Calculated properties

| Formula | Symmetry | Case | Functional | Result |
|---|---|---|---|---|
| Sr2CuSb2O8 | No. 12 | at the lattice parameters of Sr2CuP2O8 | DFT-LDA | maximum local spin moment 0.147 μ_B |
| C8H8BrNO2 | No. 4 | at a pressure of 4 GPa | DD-RSH-CAM | calculated minimum direct band gap 4.869 eV |